Computed values

Q: What does GGA-PBE give for orthorhombic Zr3SiO4 in Imm2, orthorhombic?
A: The N(E) within ~0.2 eV of E_F is 0.405 states/eV per atom.

Task: estimate the GGA-PBEsol result for cubic intermetallic TiPdAl2 in Fm-3m, cubic (at 4.5 GPa).
Answer: N(E) within ~0.2 eV of E_F 1.009 states/eV per atom, average Fermi velocity 2.451 10⁵ m/s and spin polarization near the Fermi level 15.60 %

Q: What does GGA-PBEsol give for tetragonal intermetallic NbCoAl2 in I-4m2, tetragonal?
A: The N(E) within ~0.2 eV of E_F is 0.762 states/eV per atom and the average Fermi velocity is 2.636 10⁵ m/s.

Q: What does r2SCAN meta-GGA give for Ag2InVO5 in P4mm (remark: doubtful)?
A: The N(E) within ~0.2 eV of E_F is 0.207 states/eV per atom.

Task: estimate the GGA-PBE result for orthorhombic ordered Zr0.5Ti0.5Si in Pmn2_1, orthorhombic (at 5 GPa).
Answer: N(E) within ~0.2 eV of E_F 0.298 states/eV per atom

Task: estimate the GGA-PBE result for cubic LaFeSe3 (lanthanum iron selenide) in Pm-3m, cubic.
Answer: N(E) within ~0.2 eV of E_F 0.969 states/eV per atom, spin polarization near the Fermi level -68.71 % and largest atomic spin magnetic moment 2.587 μB

Task: estimate the GGA-PBE result for Pt2GeSi in Pmma (+1.5% biaxial strain in the (001) plane).
Answer: N(E) within ~0.2 eV of E_F 0.191 states/eV per atom, E_strained − E_unstrained 4.636 meV per atom and average in-plane stress (tensile positive) 3.359 GPa

Q: What does WC give for InTe in Fm-3m?
A: The N(E) within ~0.2 eV of E_F is 0.462 states/eV per atom.

Q: What does PBE+D3(BJ) give for trigonal BiAuAsF in P3m1, trigonal (on the lattice of AuBiPF) (remark: doubtful: a control may not isolate what it is meant to, or may not be quite as described)?
A: The N(E) within ~0.2 eV of E_F is 0.616 states/eV per atom and the average Fermi velocity is 4.832 10⁵ m/s.

Task: estimate the AM05 result for TiMoCN in P3m1 (-0.5% uniaxial strain along [1-100]).
Answer: N(E) within ~0.2 eV of E_F 0.359 states/eV per atom, E_strained − E_unstrained 0.379 meV per atom and σ (uniaxial, tension positive) -2.470 GPa

Q: What does MS2 give for tetragonal TiTaNbC3 (titanium tantalum niobium carbide) in I4mm, tetragonal (+0.8% biaxial strain in the (001) plane)?
A: The N(E) within ~0.2 eV of E_F is 0.326 states/eV per atom.

Task: estimate the PBE+rVV10L result for monoclinic MnFe5Sn2Ge2 (manganese iron tin germanide) in Cm, monoclinic (+3% uniaxial strain along [100]).
Answer: N(E) within ~0.2 eV of E_F 0.569 states/eV per atom, spin polarization near the Fermi level -2.75 % and largest atomic spin magnetic moment 2.166 μB

Task: estimate the r2SCAN meta-GGA result for monoclinic molybdenum diarsenide in C2/m, monoclinic (+1.8% shear strain between [001] and [010]).
Answer: N(E) within ~0.2 eV of E_F 0.323 states/eV per atom, E_strained − E_unstrained 1.288 meV per atom and σ_shear 1.352 GPa

Q: What does r2SCAN meta-GGA give for tetragonal PbGe4 (lead germanide) in I-4m2, tetragonal (remark: doubtful)?
A: The N(E) within ~0.2 eV of E_F is 0.075 states/eV per atom.

Q: What does DFT-LDA give for 1T-titanium(IV) selenide (remark: doubtful: the average over energy may be far from the value at the Fermi level itself, and can even change the other way)?
A: The N(E) within ~0.2 eV of E_F is 0.340 states/eV per atom.

Task: estimate the GGA-PBE result for orthorhombic ordered Hf0.25Zr0.75Si in Pmmm, orthorhombic (on the lattice of HfTi3Si4).
Answer: N(E) within ~0.2 eV of E_F 0.385 states/eV per atom

Task: estimate the r2SCAN meta-GGA result for orthorhombic AuSn8Sb (gold tin antimonide) in C222, orthorhombic (+0.75% biaxial strain in the (001) plane).
Answer: N(E) within ~0.2 eV of E_F 0.447 states/eV per atom, E_strained − E_unstrained 0.682 meV per atom and average in-plane stress (tensile positive) 0.546 GPa

Q: What does LAK give for orthorhombic PtPdSnSi (platinum palladium tin silicide) in Pmc2_1, orthorhombic?
A: The N(E) within ~0.2 eV of E_F is 0.216 states/eV per atom.

Task: estimate the rVV10 result for an atomically thin sheet of iridium(IV) oxide.
Answer: N(E) within ~0.2 eV of E_F 0.836 states/eV per atom

Q: What does PBE+D3(BJ) give for tetragonal NaCuF2 (sodium copper fluoride) in P4/mmm, tetragonal (remark: doubtful)?
A: The N(E) within ~0.2 eV of E_F is 0.221 states/eV per atom.

Task: estimate the revPBE result for BaCaNb2O6 in P4/mmm (remark: doubtful).
Answer: N(E) within ~0.2 eV of E_F 0.265 states/eV per atom

Task: estimate the r2SCAN meta-GGA result for monoclinic intermetallic AgIn in C2/m, monoclinic (-3.6% biaxial strain in the (001) plane, other dimensions held).
Answer: N(E) within ~0.2 eV of E_F 0.285 states/eV per atom, average Fermi velocity 12.86 10⁵ m/s, E_strained − E_unstrained 28.04 meV per atom and average in-plane stress (tensile positive) -6.569 GPa

Q: What does GGA-PBEsol give for triclinic IrMnB2P2 in P1, triclinic (at 4 GPa) (remark: doubtful: the cells may differ in a second way, such as a distortion that only some of them made, so their differences needn't come from the stated change)?
A: The N(E) within ~0.2 eV of E_F is 0.155 states/eV per atom.

Task: estimate the GGA-PBEsol result for tetragonal ZrVN2 (zirconium vanadium nitride) in P4/mmm, tetragonal.
Answer: N(E) within ~0.2 eV of E_F 0.737 states/eV per atom, average Fermi velocity 4.191 10⁵ m/s, spin polarization near the Fermi level 34.25 % and largest atomic spin magnetic moment 0.756 μB